## laihunite (Fe3Si2O8)
hybrid DFT (HSE06) results
net magnetization: 0.00 μ_B/atom

## NiRu5Al6 in Immm
DFT (r2SCAN) results
computed VBM–CBM gap: 0.00 eV